Computed values

| compound | symmetry | system | method | remark | result |
|---|---|---|---|---|---|
| Rb2Si2Se5 | C2/c, #15 | ε_biax = -3.6% in the (001) plane, all other strains zero | r²SCAN | - | energy relative to the unstrained cell 8.056 meV/atom; mean in-plane stress, positive in tension -1.248 GPa |
| Al2B4SbAs5 | Cm, #8 | - | SevenNet-l3i5 (machine-learned potential) | - | lowest optical phonon at the zone centre (negative if imaginary) 61.89 cm⁻¹ |
| NbZn2Al | P4/mmm | - | LDA | - | formation energy -0.31 eV per atom |
| MnCu5Al | P4/mmm, #123 | same cell size and shape as MnAu5Al | PBEsol | - | mean distance to the nearest neighbour 2.680 Å; mean distance from the Cu site to its first shell of neighbours 2.833 Å |
| Cd4IrAuIn2 | P-6m2, #187 | - | LDA | doubtful: it includes the strain energy of another functional's geometry | formation energy -0.07 eV per atom |
| C6H9N3S2 | P2_1, #4 | - | PET-OMAD-S+D3(BJ) (machine-learned potential) | - | volume 10.8 Å³ per atom |
| Mn3Co5Ni2 | P3m1 | - | r²SCAN | - | spin polarisation near the Fermi level -62.77 % |
| Ca3Mo2O7 | I4/mmm, #139 | same cell size and shape as Ca3Mn2O7 | r²SCAN | - | density of states within about 0.4 eV of the Fermi level 0.331 states/eV per atom |
| Pt3S2Te2Se2 | - | sheet, +1% biaxial strain in its plane | PBE0@PBE | - | electron affinity 3.96 eV |
| Ag2CdZn3Ga2S8 | P1 | at 8 GPa | r²SCAN | - | mean electron effective mass 0.20 electron masses |
| BiSb3S6 | C2/c, #15 | - | PBEsol | - | formation energy -0.07 eV per atom |
| CsVAs2O7 | C2, #5 | ε_biax = +4.5% in the (010) plane, all other strains zero | LAK | - | net magnetic moment 0.18 μB per atom |
| KAlTe2 | Cccm | - | r2SCAN+D3(BJ) | doubtful: it includes the strain energy of another functional's geometry | formation energy -0.89 eV per atom |
| K2FeSe2 | Ibam, #72 | - | TASK | - | net magnetic moment 0.80 μB per atom |
| Hg4Zn2S3Te3 | P3m1, #156 | - | PBEsol | - | formation energy -0.26 eV per atom |
| ordered Cs0.75K0.25F | R3m, #160 | - | SCAN | - | computed band gap 5.70 eV |
| BaYSe2H | P4/mmm, #123 | same cell size and shape as BaYSe2F | HSE06 | - | elastic constant C33 82.44 GPa; elastic constant C44 18.06 GPa; Poisson's ratio (Hill average) 0.241; longitudinal speed of sound in a polycrystal 4.223 km/s; transverse speed of sound in a polycrystal 2.467 km/s; elastic Debye temperature 271.3 K |
| orthorhombic CsPbBr3 | - | ε_[010] = -0.8%, uniaxial | r²SCAN | - | computed band gap 3.33 eV |
| RuAuF6 | R-3m, #166 | - | r²SCAN | - | net magnetic moment 0.38 μB per atom |
| LaY2Ni4Zn2 | C2/m | - | MACE-MPA-0 (machine-learned potential) | - | lowest optical phonon at the zone centre (negative if imaginary) 66.83 cm⁻¹ |
| TaNb6WC4 | P3m1, #156 | - | r²SCAN | - | density of states within about 0.4 eV of the Fermi level 0.382 states/eV per atom |
| C3H5NTe2 | P-1, #2 | at a pressure of 1 GPa | HSE06+D3 | - | longest distance from C to its first shell of neighbours 1.306 Å; change in volume -10.80 % |
| Hf4Co2Cu | R-3m, #166 | - | r²SCAN | - | lattice constant a 4.432 Å; lattice constant c 21.28 Å; density 12.32 g/cm³; mean distance to the nearest neighbour 2.638 Å; shortest distance from Co to its first shell of neighbours 2.597 Å; longest distance from Co to its first shell of neighbours 3.097 Å |
| Gd3Ag3Si2Ge | P-62m, #189 | - | r²SCAN | - | formation energy -0.61 eV per atom |
| Ni2CuIn | P4/mmm, #123 | - | r²SCAN | - | reflectance at 589 nm 55.04 %; refractive index at 589 nm 2.208; extinction coefficient at 589 nm 3.058; refractive index at 193 nm 1.391; extinction coefficient at 193 nm 1.975 |
| Cs2KMoF6 | Fm-3m, #225 | - | PBEsol+SOC | - | largest spin moment on one atom 2.506 μB; largest orbital moment on one atom, in size 0.076 μB |
| MoSn2S4Se2 | C2/m, #12 | -2% (001) biaxial strain | rev-vdW-DF2 | - | volume 22.1 Å³ per atom |
| NiAgPd2In2 | P3m1, #156 | +1% (11-20) biaxial strain | HISS | - | computed band gap 0.00 eV |
| MnSn2 | I4/mcm | +0.8% uniaxial strain along [001] | PBEsol | - | mean transverse strain -0.171 % |
| O | C2/c, #15 | - | r2SCAN+D3(BJ) | doubtful: it relaxed to a cell whose proportions differ from the given one's by over 8% | shear modulus (Hill average) 3.10 GPa; Young's modulus (Hill average) 7.89 GPa; energy relative to the Cmcm structure 137.1 meV/atom; Poisson's ratio (Hill average) 0.271 |
| SnWS4 | P-4m2, #115 | - | PET-OMat-S (machine-learned potential) | without LO-TO splitting | highest zone-center phonon frequency 411 cm⁻¹ |
| Ag2ZnAsSeS3 | Cc, #9 | - | PET-OMAD-S (machine-learned potential) | - | highest zone-centre vibration of the computed cell 343.0 cm⁻¹; energy relative to the P1 order 1.230 meV/atom |